Computed values

Formula  Case  Functional  Remark  Mean initial-state O 1s binding-energy shift (relative to the same atoms without the defect) [eV]
a-In-Zn-O (cation ratio In:Zn = 5:1)  9 O atoms (those within 4 Å of the defect) at an O vacancy (charge +2; the missing O was bonded to 4 In; nearest metals In at 2.4 Å, In at 2.4 Å, In at 2.6 Å, In at 2.7 Å and In at 3.6 Å)  r2SCAN  not checked against measurements; a learned potential made the glass; without the cell's charged background, about 0.2 eV higher per unit of positive charge  0.22
a-In-Ga-O (cation ratio In:Ga = 1:5)  12 O atoms (those within 4 Å of the defect) at an O vacancy (charge +2; the missing O was bonded to 3 Ga; nearest metals Ga at 2.1 Å, Ga at 2.4 Å, Ga at 3.0 Å, Ga at 3.1 Å and Ga at 3.6 Å)  r2SCAN  not checked against measurements; a learned potential made the glass; includes a lasting rearrangement of the glass; without the cell's charged background, about 0.2 eV higher per unit of positive charge  0.00
a-Ga-Zn-O (cation ratio Ga:Zn = 1:5)  19 O atoms (those within 4 Å of the defect) at an O vacancy holding two H (charge 0; as two H on metals; the missing O was bonded to 1 Ga and 3 Zn; nearest metals Ga at 1.6 Å, Zn at 2.1 Å, Zn at 2.2 Å, Zn at 3.0 Å and Zn at 3.5 Å)  r2SCAN  not checked against measurements; a learned potential made the glass; includes a lasting rearrangement of the glass  -0.07